Simulation summary

| Formula | System | Functional | Remark | Result |
|---|---|---|---|---|
| EtSH adsorbed on amorphous SiO2 with 4.1 Si-CH3 per nm² | molecularly adsorbed at 0.69 per nm² | r2SCAN+rVV10 | one small patch, and a learned potential made the glass | surface distortion energy 0.01 eV; adsorbate deformation energy 0.03 eV; E_int between the deformed adsorbate and surface -0.55 eV; dispersion component of the adsorption energy from the nonlocal correlation functional -0.31 eV |
| NF3 adsorbed on the amorphous Al2O3 surface carrying 7.2 OH per square nanometre | molecularly adsorbed at 0.90 per nm² | r2SCAN+rVV10 | one small patch, and a learned potential made the glass; the surface is metastable, as it has a lower form | surface distortion energy 0.04 eV; adsorbate deformation energy 0.01 eV; E_int between the deformed adsorbate and surface -0.45 eV; dispersion component of the adsorption energy from the nonlocal correlation functional -0.19 eV; ΔZPE_ads 0.04 eV; largest harmonic wavenumber of the adsorbed species 1072 cm^-1 |
| H2O2 adsorbed on fluorinated monoclinic HfO2(001) with 7.6 bridging F per nm² | molecularly adsorbed at 0.95 per nm² | r2SCAN+rVV10 | one of several forms of this termination; the surface is metastable, as it has a lower form | surface distortion energy 0.32 eV; adsorbate deformation energy 0.09 eV; E_int between the deformed adsorbate and surface -1.96 eV; dispersion component of the adsorption energy from the nonlocal correlation functional -0.25 eV; ΔZPE_ads 0.10 eV; largest harmonic wavenumber of the adsorbed species 3506 cm^-1 |